Simulation summary

When the Σ5 (001) twist grain boundary in L12 Al3Sc is calculated with LAK + Landauer transport (remark: the same calculation in r2SCAN missed its lab check on pure metals' clean boundaries), the areal resistance is 1.83 fΩ m², the average electron reflection coefficient is 51.4 % and the Landauer conductance per unit cross-sectional area is 0.2814 ×10¹⁵ S/m².
When the Al-terminated θ-CuAl2(110) / 11 atomic planes of Ta-terminated rock-salt TaN(111) / Al-terminated θ-CuAl2(110) junction (listed from the bottom up, matched at 3:7:3 surface cells, strained by up to 2.1%, each crystal's close-packed rows turned from the last one's by 17° then 17°) is calculated with LAK + Landauer transport (remark: the same calculation in r2SCAN missed its lab check on sharp joins of pure metals; an idealized interface; may not be converged; a lower structure may exist), the areal resistance is 5.56 fΩ m², the average electron reflection coefficient is 83.0 % and the Landauer conductance per unit cross-sectional area is 0.1494 ×10¹⁵ S/m².
We ran r2SCAN + Landauer transport on the CsCl-type RuAl(110) / 4 atomic planes of bcc Mo(110) / CsCl-type RuAl(110) junction (bottom-up layer order, 2:4:2 surface-cell ratio, up to 3.5% applied strain, close-packed rows parallel) (remark: this method missed its lab check on sharp joins of pure metals; an idealized interface; it has moments that may be an artifact) and found that its areal resistance is 5.30 fΩ m², its average electron reflection coefficient is 87.6 % and its Landauer conductance per unit cross-sectional area is 0.1652 ×10¹⁵ S/m².
We ran r2SCAN + Landauer transport on Rh substituting for Al at the asymmetric 52.2° grain boundary (3 -4 0)/(2 -11 10) (Σ75) in CsCl-type RhAl (lowest arrangement found, 6.01 antisite atoms per nm²) (remark: this method missed its lab check on pure metals' clean boundaries; a lower structure may exist) and found that its areal resistance is 4.48 fΩ m², its average electron reflection coefficient, incident from the (3 -4 0) grain is 65.3 %, its average electron reflection coefficient, incident from the (2 -11 10) grain is 65.1 % and its Landauer conductance per unit cross-sectional area is 0.1455 ×10¹⁵ S/m².
When the Ru/Rh interphase boundary with (0001)_hcp and (111)_fcc contact planes (the lowest in energy of 3 small samples, listed from the bottom up, strained by up to 0.3%, close-packed rows parallel, with about 25% of the atoms exchanged at random between the two interfacial planes) is calculated with r2SCAN + Landauer transport (remark: this method missed its lab check on sharp joins of pure metals; the mixing is imposed, and needn't be stable; it has moments that may be an artifact), the areal resistance is 0.308 fΩ m², the average probability that an electron coming from the lower Ru is reflected is 28.9 %, the R̄ (incident from top Rh) is 45.3 % and the Landauer conductance per unit cross-sectional area is 1.206 ×10¹⁵ S/m².
We ran LAK + Landauer transport on the asymmetric 78° grain boundary (-7 -4 5)/(-8 -1 -5) in θ-CuAl2 (remark: the same calculation in r2SCAN missed its lab check on pure metals' clean boundaries) and found that its areal resistance is 0.983 fΩ m², its average electron reflection coefficient, incident from the (-7 -4 5) grain is 48.3 %, its average electron reflection coefficient, incident from the (-8 -1 -5) grain is 47.7 % and its Landauer conductance per unit cross-sectional area is 0.4887 ×10¹⁵ S/m².
When the asymmetric 48.9° grain boundary (1 -4 0)/(-10 -2 7) (Σ51) in L12 Al3Lu is calculated with PBEsol + Landauer transport (remark: the same calculation in r2SCAN missed its lab check on pure metals' clean boundaries; a form of nearly equal energy has another resistance), the areal resistance is 1.88 fΩ m², the average electron reflection coefficient, incident from the (1 -4 0) grain is 53.7 %, the average electron reflection coefficient, incident from the (-10 -2 7) grain is 52.6 % and the Landauer conductance per unit cross-sectional area is 0.2832 ×10¹⁵ S/m².
We ran PBEsol + Landauer transport on the fcc Rh(001)/O/fcc Rh(001) junction with 3.5 O atoms per nm² (stacking from bottom to top, close-packed rows parallel) (remark: the same calculation in r2SCAN missed its lab check on sharp joins of pure metals; an idealized interface) and found that its areal resistance is 0.149 fΩ m², its average electron reflection coefficient is 25.9 % and its Landauer conductance per unit cross-sectional area is 1.744 ×10¹⁵ S/m².
When the hcp Ru(0001) / about 10 Å of melt-quenched Ta / hcp Ru(0001) junction (small samples, N = 3, lowest-energy one taken, film stack named from the bottom layer upward, close-packed directions parallel) is calculated with LAK + Landauer transport (remark: the same calculation in r2SCAN missed its lab check on sharp joins of pure metals; a learned potential made the glass), the areal resistance is 2.30 fΩ m², the average electron reflection coefficient is 79.6 % and the Landauer conductance per unit cross-sectional area is 0.3462 ×10¹⁵ S/m².
When the fcc Rh(111) / about 20 Å of melt-quenched TaN / fcc Rh(111) junction (the lowest in energy of 3 small samples, listed from the bottom up, close-packed rows parallel, the two leads twinned) is calculated with LAK + Landauer transport (remark: the same calculation in r2SCAN missed its lab check on sharp joins of pure metals; a learned potential made the glass), the areal resistance is 9.09 fΩ m², the average electron reflection coefficient is 95.3 % and the Landauer conductance per unit cross-sectional area is 0.1049 ×10¹⁵ S/m².
We ran r2SCAN + Landauer transport on the bcc Mo(110) / D513 Pd2Al3(11-20) junction (layers listed bottom to top, 11:2 commensurate supercell, up to 0.6% strain, close-packed directions misaligned by 8° between successive crystals) (remark: this method missed its lab check on sharp joins of pure metals; an idealized interface) and found that its areal resistance is 2.38 fΩ m², its average probability that an electron coming from the lower Mo is reflected is 77.0 %, its mean R for electrons entering the interface from the upper Pd2Al3 is 50.2 % and its Landauer conductance per unit cross-sectional area is 0.2671 ×10¹⁵ S/m².
We ran r2SCAN + Landauer transport on the W (bcc)/Al (fcc) heterojunction with (110)/(111) interface planes (layers listed bottom to top, 14:15 commensurate supercell, up to 1.6% strain, close-packed directions misaligned by 11° between successive crystals) (remark: this method missed its lab check; an idealized interface) and found that its areal resistance is 2.13 fΩ m², its average probability that an electron coming from the lower W is reflected is 59.0 %, its R̄ (incident from top Al) is 77.6 % and its Landauer conductance per unit cross-sectional area is 0.3205 ×10¹⁵ S/m².
When an interlayer of fluorine (6.7 atoms/nm²) sandwiched between two (0001) surfaces of C40-type TaSi2 (stacking from bottom to top, close-packed rows parallel) is calculated with r2SCAN + Landauer transport (remark: this method missed its lab check on sharp joins of pure metals; an idealized interface), the areal resistance is 5.60 fΩ m², the average electron reflection coefficient is 65.8 % and the Landauer conductance per unit cross-sectional area is 0.1175 ×10¹⁵ S/m².
When the Σ51 (117)[1-10] symmetric tilt grain boundary in rock-salt HfN is calculated with PBEsol + spin-orbit coupling + Landauer transport (remark: the same calculation in r2SCAN missed its lab check on pure metals' clean boundaries), the areal resistance is 2.60 fΩ m², the average electron reflection coefficient is 73.3 % and the Landauer conductance per unit cross-sectional area is 0.2814 ×10¹⁵ S/m².
When the Σ65 (970)[001] symmetric tilt grain boundary in bcc W is calculated with r2SCAN + Landauer transport (remark: this method missed its lab check), the areal resistance is 1.01 fΩ m², the average electron reflection coefficient is 45.2 % and the Landauer conductance per unit cross-sectional area is 0.4472 ×10¹⁵ S/m².
When the hcp Ru(0001) / ~10 Å melt-quenched W5Si3 / hcp Ru(0001) junction (small samples, N = 3, lowest-energy one taken, film stack named from the bottom layer upward, close-packed directions parallel) is calculated with LAK + Landauer transport (remark: the same calculation in r2SCAN missed its lab check on sharp joins of pure metals; a learned potential made the glass), the areal resistance is 2.65 fΩ m², the average electron reflection coefficient is 81.8 % and the Landauer conductance per unit cross-sectional area is 0.3085 ×10¹⁵ S/m².
When the (10-13) twin boundary in WC-type MoP is calculated with r2SCAN + Landauer transport (remark: this method missed its lab check on pure metals' clean boundaries; may not be converged), the areal resistance is 1.50 fΩ m², the average electron reflection coefficient is 52.2 % and the Landauer conductance per unit cross-sectional area is 0.3480 ×10¹⁵ S/m².
We ran LAK + Landauer transport on the fcc Cu(111)/N/fcc Cu(111) junction with 3 N atoms per nm² (stack order bottom → top, close-packed atomic rows parallel, both electrodes aligned) (remark: the same calculation in r2SCAN missed its lab check on sharp joins of pure metals; an idealized interface) and found that its areal resistance is 0.560 fΩ m², its average electron reflection coefficient is 38.5 % and its Landauer conductance per unit cross-sectional area is 0.6875 ×10¹⁵ S/m².
We ran r2SCAN + Landauer transport on the Σ37 (743)[-111] symmetric tilt grain boundary in CsCl-type IrAl (remark: this method missed its lab check on pure metals' clean boundaries; may depend on the cell's size; may not be converged) and found that its areal resistance is 7.02 fΩ m², its average electron reflection coefficient is 68.6 % and its Landauer conductance per unit cross-sectional area is 0.09776 ×10¹⁵ S/m².
We ran PBEsol + Landauer transport on 3.5 N atoms per nm² between two MnP-type NiSi(010) crystals (stacking from bottom to top, close-packed rows parallel) (remark: the same calculation in r2SCAN missed its lab check on sharp joins of pure metals; an idealized interface) and found that its areal resistance is 1.28 fΩ m², its average electron reflection coefficient is 42.1 % and its Landauer conductance per unit cross-sectional area is 0.3297 ×10¹⁵ S/m².
We ran r2SCAN + Landauer transport on the hcp Ru(0001) / Ta-terminated NaCl-structure TaN(111) / hcp Ru(0001) heterostructure, the TaN being 7 atomic planes thick (films in order from the bottom, supercell of 4/3/4 surface cells, strained ≤ 0.3% to match, close-packed rows of each film at 30° then 30° to those of the film below) (remark: this method missed its lab check on sharp joins of pure metals; an idealized interface) and found that its areal resistance is 1.17 fΩ m², its average electron reflection coefficient is 66.0 % and its Landauer conductance per unit cross-sectional area is 0.5660 ×10¹⁵ S/m².
We ran r2SCAN + Landauer transport on the Σ35 (513)[11-2] symmetric tilt grain boundary in fcc Al (remark: this method missed its lab check) and found that its areal resistance is 0.346 fΩ m², its average electron reflection coefficient is 32.7 % and its Landauer conductance per unit cross-sectional area is 0.9434 ×10¹⁵ S/m².
We ran r2SCAN + Landauer transport on the Σ55 (9-52)[11-2] symmetric tilt grain boundary in bcc Ta (remark: this method missed its lab check; may depend on the cell's size) and found that its areal resistance is 1.15 fΩ m², its average electron reflection coefficient is 66.6 % and its Landauer conductance per unit cross-sectional area is 0.5783 ×10¹⁵ S/m².
We ran r2SCAN + Landauer transport on the Σ67 (337)[1-10] symmetric tilt grain boundary in rock-salt TiC (remark: this method missed its lab check on pure metals' clean boundaries) and found that its areal resistance is 26.3 fΩ m², its average electron reflection coefficient is 89.6 % and its Landauer conductance per unit cross-sectional area is 0.03401 ×10¹⁵ S/m².
We ran PBEsol + Landauer transport on the asymmetric Σ3 [1-10] tilt grain boundary with (44-5)/(-2-27) boundary planes in fcc Ir (remark: the same calculation in r2SCAN missed its lab check) and found that its areal resistance is 0.549 fΩ m², its average electron reflection coefficient, incident from the (44-5) grain is 50.7 %, its average electron reflection coefficient, incident from the (-2-27) grain is 53.8 % and its Landauer conductance per unit cross-sectional area is 0.9518 ×10¹⁵ S/m².
When the (33-62) twin interface in WC-type TaN is calculated with PBEsol + Landauer transport (remark: the same calculation in r2SCAN missed its lab check on pure metals' clean boundaries; sensitive to the cell, as the crystal has few channels), the areal resistance is 42.0 fΩ m², the average electron reflection coefficient is 65.0 % and the Landauer conductance per unit cross-sectional area is 0.01550 ×10¹⁵ S/m².
We ran r2SCAN + Landauer transport on the hcp Ru(0001) / 4 atomic planes of fcc Al(111) / hcp Ru(0001) junction (layers bottom-up, max. strain 2.8%, close-packed directions parallel) (remark: this method missed its lab check on sharp joins of pure metals; an idealized interface) and found that its areal resistance is 1.59 fΩ m², its average electron reflection coefficient is 72.7 % and its Landauer conductance per unit cross-sectional area is 0.4565 ×10¹⁵ S/m².
We ran LAK + Landauer transport on the hcp Ru(0001) / Ca-terminated CrB-type CaSi(010) junction (stack given from the bottom up, 6/2 in-plane cell matching, maximum strain 2%, parallel close-packed rows) (remark: the same calculation in r2SCAN missed its lab check on sharp joins of pure metals; an idealized interface; may not be converged; sensitive to the cell, as the crystal has few channels; a lower structure may exist) and found that its areal resistance is 15.7 fΩ m², its average probability that an electron coming from the lower Ru is reflected is 97.2 %, its mean R for electrons entering the interface from the upper CaSi is 55.5 % and its Landauer conductance per unit cross-sectional area is 0.04867 ×10¹⁵ S/m².
When the fcc Au/fcc Rh (111) interface (layers listed bottom to top, 13:16 commensurate supercell, up to 1.1% strain, close-packed directions misaligned by 14° between successive crystals) is calculated with LAK + Landauer transport (remark: the same calculation in r2SCAN missed its lab check; an idealized interface), the areal resistance is 0.496 fΩ m², the average probability that an electron coming from the lower Au is reflected is 10.4 %, the R̄ (incident from top Rh) is 65.7 % and the Landauer conductance per unit cross-sectional area is 0.7672 ×10¹⁵ S/m².
When the Ti-terminated rock-salt TiN(111) / bcc W(110) junction (stack given from the bottom up, 9/10 in-plane cell matching, maximum strain 0.9%, parallel close-packed rows) is calculated with PBEsol + Landauer transport (remark: the same calculation in r2SCAN missed its lab check on sharp joins of pure metals; an idealized interface), the areal resistance is 1.69 fΩ m², the mean electron reflection coefficient for incidence from the bottom TiN layer is 71.2 %, the R̄ (incident from top W) is 57.4 % and the Landauer conductance per unit cross-sectional area is 0.3815 ×10¹⁵ S/m².
When the Σ7 (321)[-111] symmetric tilt grain boundary in fcc Au is calculated with r2SCAN + Landauer transport (remark: this method missed its lab check), the areal resistance is 0.258 fΩ m², the average electron reflection coefficient is 18.5 % and the Landauer conductance per unit cross-sectional area is 0.7173 ×10¹⁵ S/m².
We ran PBEsol + Landauer transport on the junction of face-centered cubic iridium (111) with RhAl(110) in the CsCl structure (stack given from the bottom up, 15/8 in-plane cell matching, maximum strain 1.6%, parallel close-packed rows) (remark: the same calculation in r2SCAN missed its lab check on sharp joins of pure metals; an idealized interface) and found that its areal resistance is 2.31 fΩ m², its average probability that an electron coming from the lower Ir is reflected is 85.7 %, its mean R for electrons entering the interface from the upper RhAl is 38.2 % and its Landauer conductance per unit cross-sectional area is 0.2686 ×10¹⁵ S/m².